## AgCr3O8 in C2/m, (001) surface
HSE06, as a correction to r2SCAN+rVV10 results
remark: about 1.2 eV more on a face of like energy
ionisation energy by HSE06: 6.36 eV
electron affinity by HSE06 at the most stable face: 4.06 eV

## Zr3TlS in Cmcm, (001) surface
r2SCAN+rVV10 results
surface energy: 1.69 J/m2

## zinc-blende ZnS
NEVPT2 results
energy of Co²⁺'s ⁴T1(F) band: 0.857 eV
energy of Co²⁺'s ⁴T1(P) band: 2.37 eV

## Ti2TaC3 in Immm, (103) facet
r²SCAN results
surface energy: 1.69 J/m2

## HfTi3N4 in Pm-3m, He interstitial
r²SCAN results
change of the cell's net moment with one He atom added: 0.00 μB

## In26IrN27 in F-43m
r2SCANh results
volume: 15.4 Å³/atom

## PrTa3O9 in P21/m
r²SCAN results
density: 8.13 g/cm³
energy above competing phases: -8 meV/atom

## melilite-type Nd2Be2GeO7
r²SCAN results
remark: 4f moments left out
net moment: 0.00 μB/atom